Q: What does rev-vdW-DF2 give for MoO2Br2 adsorbed on Mo(321) precovered with 10.8 O per nm² (1.11 nm² cell) (remark: the layer rearranges into a higher form than its reference, and a lower one may exist)?
A: The shortest Mo(adsorbate)–Mo(surface) bond length is 2.50 angstrom, the minimum bond length from adsorbed-species bromine to surface molybdenum is 2.67 angstrom, the minimum bond length from adsorbed-species oxygen to surface molybdenum is 2.01 angstrom, the max. Mo-Br bond length (adsorbate) is 2.75 angstrom and the max. Mo-O bond length (adsorbate) is 2.26 angstrom.